{"formula": "SrCuN", "sg": "Pnma", "xc": "DFT-r2SCAN", "energy above hull [meV/atom]": 0.0, "cohesive energy [eV/atom]": 4.04, "density [g/cm³]": 5.15}
{"formula": "Sc3AgZn2", "sg": "P4/mmm", "xc": "DFT-r2SCAN", "nearest neighbours (Sc–Zn) [Å]": 2.88, "nearest neighbours (Sc–Ag) [Å]": 2.95}